Calculated properties

PET-OMat-S (machine-learned potential) run on intermetallic TaW4 in C2/m, monoclinic, (001) plane strained biaxially by +2.4% finished: V/N = 16.9 Å3/atom
PBE+U run on BaEu2Ir4Si16 (barium europium iridium silicide) in I4/mmm, tetragonal finished: V/N = 18.4 Å3/atom